Task: estimate the DFT (r2SCAN) result for HfTa2Hg (P4/nmm).
Answer: shear modulus 31 GPa and Young's modulus 87 GPa